monoclinic Ca2MgRh2In3 (space group Cm)
functional: r2SCAN meta-GGA
elastic stiffness C11: 84.7 GPa
elastic stiffness C12: 40.3 GPa
elastic stiffness C13: 42.3 GPa
elastic stiffness C22: 95.1 GPa
elastic stiffness C23: 70.0 GPa
elastic stiffness C33: 98.8 GPa

trigonal Co7Ni2 (space group P-31m)
functional: r2SCAN meta-GGA
3d-projected electron count per Co site in the occupied bands: 7.7
centre of gravity of the occupied Co 3d states with respect to the Fermi energy: -2.93 eV
3d-projected electron count per Ni site in the occupied bands: 8.8
centre of gravity of the occupied Ni 3d states with respect to the Fermi energy: -2.38 eV

monoclinic Nb2Te3 (space group C2/m)
functional: r²SCAN+rVV10
elastic stiffness C46: -25.8 GPa

orthorhombic caesium peroxide (space group Immm)
functional: r²SCAN+SOC
VB spin splitting: 0.00 meV
valence-band spin-splitting constant: 0.00 eV Å
conduction-band spin splitting Δc: 0.00 meV
conduction band spin splitting parameter αc: 0.00 eV Å